bare Ir(111), surface Ir atom (bonded to 9 Ir, and to N and Hf of the adsorbate; 0.2 Å above the adsorbate-free surface's top heavy atom; one of 2 alike) beside the adsorbed product of the step Hf(NMe2)4 → Hf(NMe2)3* + NMe2*, coverage 0.98 per nm² / r2SCAN on r2SCAN+rVV10 geometries (remark: the product may have lower forms) / initial-state Bader charge of Ir (no core hole): -0.02 e / final-state partial charge on Ir from Bader analysis, including the charge of the core hole: -0.16 e